First-principles data

reaction Co(Cp)* → Co(cyclo[CCHCHCHCH])* + H* on Si-terminated CoSi2(111) precovered with 2.0 Co(Cp) per nm², simulation cell of 1.49 nm² in the surface plane
functional: r2SCAN+rVV10//rev-vdW-DF2
remark: this method puts whole depositions too far uphill
reaction energy (each species adsorbed separately): 0.28 eV

amorphous SiO2 with 4.1 OH per nm², reaction O-H* + SiH3(NiPr2) → O-SiH2(NiPr2)* + H2 (SiH3(NiPr2) = (diisopropylamino)silane), 1.45 nm² cell
functional: rev-vdW-DF2//r2SCAN+rVV10
remark: not checked against measurements; one patch of a glass that a learned potential made; the slab has a lower form
reaction energy (from the separated reactants to the separated products): -1.47 eV
reaction energy (from the separated reactants to the separated products, with the surface annealed): -1.58 eV